rutile SnO2 [P42/mnm], F on O's site next to N on O's site, charge +1, spin 1/2, about C2v symmetry, nucleus: O with 3 Sn at 2.05 to 2.07 Å, 3.43 Å from the atom with the most spin, mean of 2 alike by PBEsol on HSE06 geometries => isotropic ¹⁷O hyperfine coupling a 0.57 MHz, axial ¹⁷O hyperfine coupling b (A∥ = a + 2b) -0.71 MHz, quadrupole coupling eQVzz/h of ¹⁷O 6.42 MHz, net spin on the atom (in its Voronoi cell) 0.003 electrons
alpha-quartz SiO2 [P3221], Tc on Si's site, charge 0, spin 1/2, about C2 symmetry, nucleus: O with 1 Si at 1.62 Å and 1 Tc at 1.86 Å, 1.86 Å from the atom with the most spin, mean of 2 alike by DFT-HSE06 (remark: the ground state is unsure) => isotropic ¹⁷O hyperfine coupling a -4.75 MHz, axial ¹⁷O hyperfine coupling b (A∥ = a + 2b) -10.7 MHz, quadrupole coupling eQVzz/h of ¹⁷O -5.08 MHz, field-gradient asymmetry η 0.45, net spin on the atom (in its Voronoi cell) 0.054 electrons, net s spin on the atom (in its PAW sphere) 0.001 electrons
bixbyite diindium trioxide, F–Mg defect pair (F_i–Mg_In), charge -1, spin 1/2, on the In site with 6 O at a mean 2.18 Å, about C1 symmetry, nucleus: O with 1 Mg at 2.01 Å and 2 In at 2.18 to 2.26 Å, with the most spin by DD-PBE0 on HSE06 geometries (remark: a lower, rearranged state exists) => isotropic ¹⁷O hyperfine coupling a -48.2 MHz, axial ¹⁷O hyperfine coupling b (A∥ = a + 2b) -130 MHz, quadrupole coupling eQVzz/h of ¹⁷O -14.1 MHz, net spin on the atom (in its Voronoi cell) 0.872 electrons
sapphire (aluminum(III) oxide), La–La defect pair (La_Al–La_Al), charge +1, spin 1/2, about C1 symmetry, nucleus: O with 3 Al at 1.87 to 1.97 Å and 1 La at 2.64 Å, with the most spin by PBEsol on HSE06 geometries => isotropic ¹⁷O hyperfine coupling a -33.4 MHz, axial ¹⁷O hyperfine coupling b (A∥ = a + 2b) -60.2 MHz, quadrupole coupling eQVzz/h of ¹⁷O -4.70 MHz, net spin on the atom (in its Voronoi cell) 0.379 electrons
Si2N2O (disilicon dinitride oxide) [Cmc21, orthorhombic], O–N defect pair (O_N–N_O), charge -1, spin 1/2, about C1 symmetry, nucleus: O with 2 Si at 1.61 to 1.63 Å, 1.61 Å from the atom with the most spin by PBEsol on HSE06 geometries (remark: this charge is never the stable one) => isotropic ¹⁷O hyperfine coupling a -32.6 MHz, axial ¹⁷O hyperfine coupling b (A∥ = a + 2b) -14.4 MHz, quadrupole coupling eQVzz/h of ¹⁷O -4.28 MHz, net spin on the atom (in its Voronoi cell) 0.090 electrons
zircon-type ZrSiO4, vacancy–Al defect pair (V_O–Al_Si), charge 0, spin 1/2, about Cs symmetry, nucleus: O with 1 Al at 1.71 Å and 2 Zr at 2.12 to 2.14 Å, 1.71 Å from the atom with the most spin by DD-PBE0 on HSE06 geometries => isotropic ¹⁷O hyperfine coupling a -30.7 MHz, axial ¹⁷O hyperfine coupling b (A∥ = a + 2b) -8.14 MHz, net spin on the atom (in its Voronoi cell) 0.054 electrons
rutile GeO2 [P42/mnm], Ga on Ge's site next to Ga on Ge's site, charge 0, spin 1, about Cs symmetry, nucleus: O with 2 Ge at 1.86 to 1.87 Å and 1 Ga at 1.94 Å, 2.71 Å from the atom with the most spin, mean of 2 alike by DD-PBE0 on HSE06 geometries => isotropic ¹⁷O hyperfine coupling a -1.90 MHz, axial ¹⁷O hyperfine coupling b (A∥ = a + 2b) -2.34 MHz, quadrupole coupling eQVzz/h of ¹⁷O 7.26 MHz, net spin on the atom (in its Voronoi cell) 0.031 electrons
rutile (titanium(IV) oxide), Ru substitutional on Ti, charge 0, spin 1, about D2h symmetry, nucleus: O with 3 Ti at 1.95 to 1.98 Å, 4.08 Å from the atom with the most spin, mean of 8 alike by DFT-HSE06 => isotropic ¹⁷O hyperfine coupling a -0.25 MHz, axial ¹⁷O hyperfine coupling b (A∥ = a + 2b) -0.30 MHz, quadrupole coupling eQVzz/h of ¹⁷O 1.71 MHz, field-gradient asymmetry η 0.87, net spin on the atom (in its Voronoi cell) 0.002 electrons, net p spin on the atom (in its PAW sphere) 0.002 electrons